Simulation summary

## gas-phase insertion reaction of GeH2 with RhCl(CO)2 giving Rh(GeH2Cl)(CO)2
ωB97X-D3(BJ) results
remark: the bond is only partly broken in the product
Hirshfeld charge of the rhodium atom in the product: 0.07 e
Hirshfeld charge of the germanium atom in the product: 0.20 e